Simulation summary

* 4H-SiC (space group P6_3mc, #186), point defect Au_{C}, 4H polytype, hexagonal (h) C site, charge +1, no free-carrier scattering, 1e20 defects/cm³, averaged over directions: PBEsol (partly with r2SCAN force constants) + T-matrix and Boltzmann transport (remark: the same calculation in r2SCAN missed its lab check on dopants that give free carriers; the defect's scattering is probably a little low; from a small supercell, whose images affect the defect strongly) κ_L (300 K, defect IFC perturbation only) 118 W m⁻¹ K⁻¹